Computed values

DFT-HSE06 gives the (010) surface of GaPt3Fe (C2/c) (14.5 Å thick film) a calculated band gap of 0.00 eV.
DFT-HSE06 predicts that the (100) surface of NbYSi (P4/nmm) (11.9 Å thick film) has a work function of 3.76 eV.
SG4 predicts that the (100) surface of Ga4Sc2La (Immm) (8.1 Å thick film) (remark: doubtful: it includes the strain energy of another functional's geometry) has a surface energy of 1.43 J/m2.
DFT-PBEsol gives WTi2ZrN2 (Amm2) a density of states within about 0.2 eV of the Fermi level of 0.552 states/eV per atom.
rev-vdW-DF2 gives ScSCl (Pmmn) (remark: doubtful) a mean electron mass of 0.85 m_e.
DFT-PBEsol gives the (10-10) surface of Sn2TaTi3 (P-3m1) (4.0 Å thick film) a work function of 4.45 eV.
DFT-PBEsol predicts that VWMo2Si8 (Cmm2) has an energy of formation of -0.55 eV/atom.
DFT-PBEsol predicts that the (11-20) surface of Al4AgNi3 (R3m) (6.8 Å thick film) has a work function of 4.29 eV.
DFT-HSE06 predicts that the (010) surface of TiLu2MgO6 (P2_1/c) (5.5 Å thick film) has a surface energy of 1.33 J/m2.
DFT-PBEsol gives the (11-20) surface of kotulskite (palladium monotelluride) (P6_3/mmc) (6.2 Å thick film) a surface energy of 0.62 J/m2.
DFT-PBEsol gives K2O6ICl (Pm) (remark: doubtful) a mean distance from I to its 3 nearest neighbours of 1.820 Å.
DFT-r2SCAN gives Zn substituting for Cu (4-fold site) in Ca2MgCu3As4 (P-4m2) (1 in 12) a lattice constant a of 4.290 Å, a lattice constant c of 10.28 Å, a mean distance from the doped site to its 4 nearest neighbours of 2.614 Å and a change in volume per atom of 1.311 %.